Calculated properties

- Bi3Mg2Ba2 (C2/m): RPBE RPBE adsorption energy of C 4.65 eV
- ZnCu4Th (F-43m), (111) surface plane: RPBE RPBE adsorption energy of C 2.98 eV
- Ga2Ni2Ge (P-3m1), (01-11) surface plane: RPBE RPBE adsorption energy of C 3.83 eV, adsorption energy of CH3 calculated with the RPBE functional 0.52 eV, difference in adsorption energy (C minus CH3) calculated with the RPBE functional 3.31 eV
- B2 NiAl (Pm-3m), (110) surface: RPBE RPBE adsorption energy of C 2.79 eV, RPBE adsorption energy of O -0.42 eV, DFT-RPBE ΔΔE_ads(C − O) 3.21 eV
- AuPt4Pd (C2/m), (001) surface plane: RPBE RPBE adsorption energy of C 4.40 eV, adsorption energy of CH3 calculated with the RPBE functional 0.96 eV, difference in adsorption energy (C minus CH3) calculated with the RPBE functional 3.44 eV
- WPt3Ta3Se6S8 (P-3), (0001) surface plane: RPBE RPBE adsorption energy of C 4.61 eV, adsorption energy of CH3 calculated with the RPBE functional 1.23 eV, difference in adsorption energy (C minus CH3) calculated with the RPBE functional 3.38 eV
- TaMo2Te4 (P-1), (001) surface, slab: large: RPBE RPBE adsorption energy of C 0.89 eV, RPBE adsorption energy of O -0.76 eV, DFT-RPBE ΔΔE_ads(C − O) 1.65 eV
- Ir3Te2Se6 (R-3), (10-11) surface plane: RPBE RPBE adsorption energy of C 2.68 eV
- RuZrRhScTe2 (R3m), (11-20) surface plane: RPBE RPBE adsorption energy of C 2.86 eV